Within HSE06, the vacancy-P pair (V_O–P_Si) in low quartz (SiO2) (lowest formation energy configuration for each q) (remark: not checked against measurements) is found to have a relaxation volume (charge 0) of -7.9 Å³.
Interstitial H in MgO (Fm-3m) (in the lowest form on its migration path) was studied in HSE06 (remark: a rival form or path lies close; not checked against measurements), where its relaxation volume (charge +1, Fermi level at the valence band top) equals 4.8 Å³ and its relaxation volume (charge +1, Fermi level at the conduction band bottom) equals 15.1 Å³.